PBEsol predicts that a Ni(Ir) center in Ir4Mg3Ta (P4/mmm) (site fraction 1/16) has a mean density of states in a window of roughly ±0.4 eV centred on E_F of 0.259 states/eV per atom.

HSE06 predicts that PdCu2Si (Fmmm) has a mean density of states in a window of roughly ±0.4 eV centred on E_F of 0.233 states/eV per atom.

r2SCAN gives a Pb(Si) center in Ir2Si (Fm-3m) (site fraction 1/8) a mean density of states in a window of roughly ±0.4 eV centred on E_F of 0.798 states/eV per atom.

r²SCAN+rVV10 gives a neutral Ni(Al) center (next to 6 Al, 2 Co, 2 Ir and 4 Ni) in Al6CoIrNi4 (I4mm) (24-atom supercell) a mean density of states in a window of roughly ±0.4 eV centred on E_F of 0.571 states/eV per atom.

HISS gives C4SiTi2W (Pm) a mean density of states in a window of roughly ±0.4 eV centred on E_F of 0.201 states/eV per atom.

HSE06 gives PdRhScY (Imm2) a mean density of states in a window of roughly ±0.4 eV centred on E_F of 0.459 states/eV per atom and a ΔH_mix relative to Sc2RhPd (Fm-3m) and Y2RhPd (Fm-3m) of 36.90 meV/atom.

rev-vdW-DF2 gives GeRh2SiSr2 (P4mm) a mean density of states in a window of roughly ±0.4 eV centred on E_F of 0.524 states/eV per atom.

rMS-RPBEl predicts that HfRu2Si2 (I4/mmm) has a mean density of states in a window of roughly ±0.4 eV centred on E_F of 0.374 states/eV per atom.

r2SCAN predicts that a Zr(W) center (next to 9 Al and 3 Cu) in AgAl8CuW2 (P312) (site fraction 1/6) has a mean density of states in a window of roughly ±0.4 eV centred on E_F of 0.488 states/eV per atom.

PBEsol gives a neutral Ni(Cu) center in Cu2InNi (P4/mmm) (32-atom supercell) a mean density of states in a window of roughly ±0.4 eV centred on E_F of 0.451 states/eV per atom.

r²SCAN+D3(BJ) predicts that GeMgRh4Zn2 (P4/mmm) has a mean density of states in a window of roughly ±0.4 eV centred on E_F of 0.304 states/eV per atom.

r2SCAN predicts that W substituting for Ti in TiNbAlC (P-3m1) (1 in 8) has a mean density of states in a window of roughly ±0.4 eV centred on E_F of 0.343 states/eV per atom.

HISS predicts that Hf2InV (P4/mmm) has a mean density of states in a window of roughly ±0.4 eV centred on E_F of 0.704 states/eV per atom.

r2SCAN predicts that Bi4La3Y (Cmmm) has a mean density of states in a window of roughly ±0.4 eV centred on E_F of 0.123 states/eV per atom.

BEEF-vdW gives Al substituting for Ga in Pd5GaP (P4/mmm) (1 in 4) a mean density of states in a window of roughly ±0.4 eV centred on E_F of 0.208 states/eV per atom.

r²SCAN+SOC predicts that Ag4Au5 (I4/mmm) has a mean density of states in a window of roughly ±0.4 eV centred on E_F of 0.271 states/eV per atom.

HSE06 gives a Li(Pd) center in InPd2RhSc4 (R-3m) (site fraction 1/8) a mean density of states in a window of roughly ±0.4 eV centred on E_F of 0.452 states/eV per atom.

PBEsol predicts that a neutral Hf vacancy (site 4 of 4) in Hf5ZrTi2N4 (P1) (36-atom cell) has a mean density of states in a window of roughly ±0.4 eV centred on E_F of 0.540 states/eV per atom.

HSE06 predicts that CuNi3Y2 (P63/mmc) has a mean density of states in a window of roughly ±0.4 eV centred on E_F of 0.397 states/eV per atom.

HISS gives a neutral Co(Sc) center in CoGaNiSc (F-43m) (32-atom supercell) a mean density of states in a window of roughly ±0.4 eV centred on E_F of 0.239 states/eV per atom, an electron spin polarization in an energy window around E_F of 43.34 %, a net magnetic moment of the simulation cell (spin only) of 14.01 μB and a highest spin magnetic moment among all atomic sites of 2.293 μB.

HSE06+D3(BJ) gives HfZrSnS2Te3Se (Cm) a mean density of states in a window of roughly ±0.4 eV centred on E_F of 0.182 states/eV per atom and a ΔH_mix relative to HfZr2S2Te3Se (P1) and HfSn2S2Te3Se (P1) of -10.74 meV/atom.

SG4 gives AlBaIrSr (Cm) a mean density of states in a window of roughly ±0.4 eV centred on E_F of 0.821 states/eV per atom.

r2SCAN gives a Hf(Sc) center in AlPt3Sc2 (R-3m) (dopant: Hf, 25%) a mean density of states in a window of roughly ±0.4 eV centred on E_F of 0.525 states/eV per atom.

HSEsol predicts that a neutral P(Pd) center in Ba8PPd3 (R-3m) (24-atom supercell) has a mean density of states in a window of roughly ±0.4 eV centred on E_F of 0.630 states/eV per atom.

PBEsol gives Cu3Pd4Sn2 (C2/m) a mean density of states in a window of roughly ±0.4 eV centred on E_F of 0.315 states/eV per atom, a G_VRH of 47.64 GPa, a Hill-averaged Young's modulus of 130.3 GPa, an isotropic Poisson ratio (VRH) of 0.368, a longitudinal wave velocity of the polycrystalline aggregate of 4.614 km/s and an isotropic aggregate V_S of 2.109 km/s.

LDA predicts that a Mo(Ti) center in As2NbSi2Ti (P4mm) (site fraction 1/4) has a mean density of states in a window of roughly ±0.4 eV centred on E_F of 0.293 states/eV per atom.

r²SCAN+SOC predicts that La2ScGe2 (P4/mbm) has a mean density of states in a window of roughly ±0.4 eV centred on E_F of 0.747 states/eV per atom.

HSE06 predicts that ordered W0.5Mo0.5Pd2 (P4/mmm) has a mean density of states in a window of roughly ±0.4 eV centred on E_F of 0.588 states/eV per atom.

r2SCAN gives a neutral S vacancy in Sc2SbS (R3m) (28-atom cell) a mean density of states in a window of roughly ±0.4 eV centred on E_F of 0.587 states/eV per atom.

LDA gives a Si(Al) center (8-fold site) in Al2Cu4ScZn (P4/mmm) (site fraction 1/8) a mean density of states in a window of roughly ±0.4 eV centred on E_F of 0.385 states/eV per atom.

MVS predicts that a Pd(Ni) center in NiSSe (P213) (site fraction 1/8) has a mean density of states in a window of roughly ±0.4 eV centred on E_F of 0.712 states/eV per atom.

PBEsol predicts that a neutral Cu vacancy (next to 8 Pt and 4 Ru) in RuPt4Cu2Al (P4/mmm) (32-atom cell) has a mean density of states in a window of roughly ±0.4 eV centred on E_F of 0.941 states/eV per atom.